Task: estimate the r²SCAN result for Bi2RuAlO6 [I4/m] (remark: doubtful: it includes the strain energy of another functional's geometry).
Answer: formation energy per atom -1.6 eV atom⁻¹

Task: estimate the PBEsol result for CuGaO8W2 [P2] (+0.75% biaxial strain in the (100) plane).
Answer: effective mass of electrons 1.53 m_e